Crystal	Symmetry	System	Theory	Remark	Formation energy at +2% (001) biaxial strain relative to the unstrained crystal, charge state +1, Fermi level at the valence band maximum [meV]
monoclinic HfO2	P21/c	N on O's site next to Sn on Hf's site, in its lowest form at each charge	HSE06 hybrid DFT	a charge isn't stable at this strain; not checked against measurements	-2